{"compound": "tetragonal Ti4WIn3", "space_group": "P4/mmm, no. 123", "system": "neutral In vacancy (13-fold site), 32-atom cell, from the pure elements", "method": "HSE", "remark": "doubtful: it includes the strain energy of another functional's geometry", "energy of formation [eV]": 1.9}
{"compound": "Hf3ZrSeTe7", "system": "sheet", "method": "r2SCAN+rVV10", "CBM depth below vacuum [eV]": 4.8}
{"compound": "ScPdGa4", "space_group": "P21/m", "system": "neutral Pd-on-Ga antisite (6-fold site), 24-atom cell", "method": "N12", "DOS within ~0.4 eV of EF [states/eV per atom]": 0.355}
{"compound": "trigonal Ta4Nb5", "space_group": "P-3m1, no. 164", "system": "Hf-on-Ta substitution (next to 8 Nb), 1 in 16", "method": "r²SCAN", "substitution energy [eV]": 0.3}
{"compound": "triclinic CuNbO3", "space_group": "P-1, no. 2", "system": "(010) face, 4.5 Å film", "method": "r²SCAN", "CBM depth below vacuum [eV]": 4.3}
{"compound": "trigonal La3Pt2CuIn3", "space_group": "P31m, no. 157", "system": "Sr-on-La substitution, 1 in 9", "method": "HSE", "substitution energy [eV]": 1.0}
{"compound": "Ga7As6Sb", "space_group": "I-4m2", "system": "neutral Ga vacancy (site 4 of 4), 28-atom cell", "method": "r²SCAN", "average outward relaxation of the first-neighbor shell around the defect [angstrom]": -0.087, "largest atomic shift in the host crystal [angstrom]": 0.103}
{"compound": "Hf2IrAl3", "space_group": "P63/mmc", "method": "r²SCAN", "lattice parameter a [angstrom]": 5.220, "c-axis lattice parameter [angstrom]": 8.407, "volumetric mass density [g cm⁻³]": 10.55, "⟨dNN⟩ [angstrom]": 2.739, "minimum nearest-neighbour distance [angstrom]": 2.588}
{"compound": "hexagonal AgAuAl2O4", "space_group": "P-6m2, no. 187", "system": "(11-20) face, 7.2 Å film", "method": "HSE", "CBM depth below vacuum [eV]": 3.2}
{"compound": "Mg6IrPd2", "space_group": "P-3m1", "system": "(0001) surface, 8.5 Å film", "method": "r2SCAN+SOC", "vacuum work function [eV]": 3.0}
{"compound": "Fe10Si", "system": "(100) film, about 10 Å thick", "method": "GGA-PBEsol", "total magnetic moment per atom [μ_B/atom]": 2.1}
{"compound": "tetragonal Pt8In", "space_group": "I4/mmm, no. 139", "method": "HSE", "DOS within ~0.4 eV of EF [states/eV per atom]": 0.731}